Simulation summary

According to PBEsol on HSE06 geometries, O_N–V_Ga in GaN (gallium mononitride) (charge +1, spin 3/2, about Cs symmetry, nucleus: Ga with 4 N at 1.93 to 1.95 Å, 1.94 Å from the atom with the most spin, mean of 2 alike) (remark: a state with opposed spins is lower; the ground state is unsure) has an e²qQ/h for ⁶⁹Ga of 11.1 MHz and a spin density integrated over the atom's Voronoi cell of -0.001 electrons.